Simulation summary

In4GaN4Bi in R3m, #160; PBEsol; calculated band gap: 0.00 eV
manganese ditelluride in R-3m, #166, (0001)-plane biaxial strain: -0.8%; rMS-RPBEl; net magnetic moment: 1.03 μB/atom
WSbBi in C2/m; optB88-vdW (remark: doubtful: it includes the strain energy of another functional's geometry); formation energy: 0.28 eV/atom
Mg2Zn3Se5 in Imm2; r2SCAN; hole mass (harmonic mean over directions): 0.389 m_e